Computed values

Compound & Symmetry & Case & Method & Remark & Surface binding energy per adsorbed H atom with respect to ½ H$_2$ (negative if favourable, not ZPE-corrected) [eV] \\
\hline
ScAl$_3$ & Pm$\bar{3}$m & freestanding 1.3 nm thick membrane with (110) surface orientation, made, 9 atomic layers, both faces Al-terminated, with 4.2 H atoms/nm² adsorbed in an ordered layer on the top face & RPBE on rescaled r²SCAN geometries & not checked against measurements & -0.09 \\